O atom adsorbed on the clean Nb(110) surface, 0.81 adsorbates per nm² by vdW-DF2 => shortest O-Nb bond length between adsorbate and surface 2.08 Å
SiClOCH₃ on Si-terminated NbSi₂(10-12) by rev-vdW-DF2 => minimum adsorbate–surface O–Nb distance 2.47 Å, minimum adsorbate–surface Si–Nb distance 2.47 Å, shortest Si(adsorbate)–Si(surface) bond length 2.54 Å, internal C-H bond length of the adsorbate 1.10 Å, internal C-O bond length of the adsorbate 1.45 Å, internal O-Si bond length of the adsorbate 1.70 Å